Simulation summary

As measured, Au (Fm-3m) has a shear modulus of 27 GPa (approximate value). As measured, Au (fcc, Fm-3m) has a Young's modulus of 78.5 GPa (hard-drawn metal) and a Poisson's ratio of 0.42 (as drawn).
Q: What does GGA-PBEsol give for hcp Au (space group P6₃/mmc, No. 194)?
A: The DOS within ~0.2 eV of EF is 0.299 states/eV per atom, the mean Fermi velocity ⟨vF⟩ is 12.90 10⁵ m/s, the Hill shear modulus is 30.23 GPa, the Young's modulus E in the Hill approximation is 85.72 GPa, the E − E_fcc is 3.28 meV per atom and the Poisson's ratio (Voigt–Reuss–Hill average) is 0.418.

Q: What does PW91 give for LaYAlScO6 (space group R3)?
A: The average volume per atom is 14.2 Å3/atom.